First-principles data

According to PBE0@PBE, a two-dimensional crystal of WS2 (tungsten sulfide) has a computed energy band gap of 3.1 eV.
According to PET-OMat-S (machine-learned potential), CeCrAsS (space group P4/nmm) has a shear modulus (VRH average) of 30.95 GPa, an E_Hill of 73.81 GPa, a ν (Hill average) of 0.193, a longitudinal sound speed in the polycrystalline material of 3.667 km s⁻¹, a vt (polycrystal) of 2.263 km s⁻¹ and a ΘD (elastic) of 271.3 K.
At the r2SCAN+D3(BJ) level, MgSn2ZnO4 (magnesium tin zinc oxide) (space group P4mm, no. 99) shows an electron effective mass of 0.37 m_e.
At the LDA level, the Ni-Ag-In compound Ni2AgIn3 (space group Cmmm, no. 65) shows a near-Fermi-level density of states (DOS, window half-width ≈ 0.2 eV) of 0.488 states/eV per atom.
According to PBEsol, ordered In0.75Ga0.25P (space group P-43m, no. 215) has a density of 4.659 g/cm3, a nearest-neighbor distance averaged over all atoms of 2.443 Å, a lattice parameter along the a axis of 5.767 Å and a Ga-site bond length averaged over the 4 nearest neighbours of 2.387 Å.
At the SevenNet-0+D3(BJ) (machine-learned potential) level, tetradymite-type Sb2SeTe2 (+2.25% uniaxial strain along [11-20], other dimensions held) shows a lowest optical phonon frequency at Γ (imaginary shown as negative) of 39.27 cm^-1.
According to r2SCAN, FeCrBAs (space group Pmn2_1, no. 31) (remark: doubtful: it includes the strain energy of another functional's geometry) has a heat of formation of 0.2 eV atom⁻¹.
At the PET-OMat-S (machine-learned potential) level, ordered Hf0.75Zr0.25O2 (space group P-4m2, no. 115) (at 6 GPa) shows a volume of 11 Å³/atom.